Formula  Symmetry  Method  Elastic constant (C46) [GPa]
monoclinic Ba₃Al₂S₆ (barium aluminum sulfide)  C2/c  r2SCAN+rVV10  -2.1